First-principles data

Task: estimate the MACE-MPA-0 (machine-learned potential) result for In$_{2}$PN [No. 115].
Answer: frequency of the lowest Γ-point optical mode (negative values denote imaginary frequencies) 77.79 cm-1

Q: What does PET-OMat-S (machine-learned potential) give for rutile-type NiF$_{2}$ (remark: not the ground state)?
A: The frequency of the lowest Γ-point optical mode (negative values denote imaginary frequencies) is 88.49 cm-1.

Task: estimate the CHGNet 0.3.0 (machine-learned potential) result for SiWO$_{5}$ [No. 51].
Answer: frequency of the lowest Γ-point optical mode (negative values denote imaginary frequencies) -129.6 cm-1

Q: What does PET-OMat-S (machine-learned potential) give for CrNbCN [R3m]?
A: The frequency of the lowest Γ-point optical mode (negative values denote imaginary frequencies) is 171.0 cm-1.

Q: What does SevenNet-l3i5 (machine-learned potential) give for MnFe$_{2}$Pd$_{2}$Ni$_{7}$ [No. 25]?
A: The frequency of the lowest Γ-point optical mode (negative values denote imaginary frequencies) is 67.37 cm-1.

Q: What does PET-OMat-S (machine-learned potential) give for RuNbO$_{4}$ [No. 65]?
A: The frequency of the lowest Γ-point optical mode (negative values denote imaginary frequencies) is -94.17 cm-1.

Task: estimate the PET-OMat-S (machine-learned potential) result for AuNi3 [R-3m].
Answer: frequency of the lowest Γ-point optical mode (negative values denote imaginary frequencies) 63.66 cm-1

Task: estimate the GGA-PBE result for Mg$_{2}$ZnO$_{3}$ [No. 71].
Answer: frequency of the lowest Γ-point optical mode (negative values denote imaginary frequencies) 146.6 cm-1 and mean clamped-ion dielectric constant 3.812